- gaseous Fe(CO)2(NO)2, name: dicarbonyldinitrosyliron: G0W0@ωB97X-D3(BJ)//ωB97X-D3(BJ) (remark: not checked against measurements; spin-contaminated) electron binding energy of occupied level 7, numbered downward from the highest with degenerate levels taken together 9.9 eV, electron binding energy of occupied level 8, numbered downward from the highest with degenerate levels taken together 10.3 eV, electron binding energy of occupied level 9, numbered downward from the highest with degenerate levels taken together 10.8 eV, electron binding energy of occupied level 10, numbered downward from the highest with degenerate levels taken together 15.2 eV, electron binding energy of occupied level 11, numbered downward from the highest with degenerate levels taken together 15.3 eV, electron binding energy of occupied level 12, numbered downward from the highest with degenerate levels taken together 15.4 eV
- gaseous Si(OMe)4, name: tetramethoxysilane: G0W0@ωB97X-D3(BJ)//ωB97X-D3(BJ) electron binding energy of occupied level 7, numbered downward from the highest with degenerate levels taken together 15.1 eV, electron binding energy of occupied level 8, numbered downward from the highest with degenerate levels taken together 15.3 eV, electron binding energy of occupied level 9, numbered downward from the highest with degenerate levels taken together 15.6 eV, electron binding energy of occupied level 10, numbered downward from the highest with degenerate levels taken together 15.9 eV, electron binding energy of occupied level 11, numbered downward from the highest with degenerate levels taken together 16.7 eV, electron binding energy of occupied level 12, numbered downward from the highest with degenerate levels taken together 18.2 eV